Computed values

compound	space group	system	method	result
intermetallic HfCu2In	-	(110) thin film, approximately 9 Å thick, with Au on the outermost Cu sites	DFT (PBEsol)	average nearest-neighbor distance 2.710 angstrom; z_max − z_min of the atomic positions 7.589 angstrom; distance from a substituted site to the nearest host atom in the film 2.742 angstrom
Ga6Te2Se3S	Cm	-	r²SCAN+D3(BJ)	heat of formation -0.59 eV/atom
niobium sulfide (Nb5S2)	P-1	neutral S self-interstitial, 28 atoms/cell	HSEsol	density of states within about 0.4 eV of the Fermi energy 0.500 states/eV per atom
Cs3TaO4	I-42m	-	hybrid DFT (HSE06)	heat of formation -2.23 eV/atom
copper nickel phosphide (CuNiP)	F-43m	Au substitutional on Ni, 1 out of 8	DFT-LDA	density of states within about 0.4 eV of the Fermi energy 0.582 states/eV per atom
niobium tin sulfide (Nb3SnS6)	P6_322	-	GFN1-xTB (tight binding)	density of states within about 0.4 eV of the Fermi energy 0.785 states/eV per atom
Pt6Ni5P	Immm	-	DFT (PBEsol)	volume 12.9 A^3/atom
Cd5ZnS4Se2	Pmm2	-	hybrid DFT (HSE06)	calculated E_gap 1.93 eV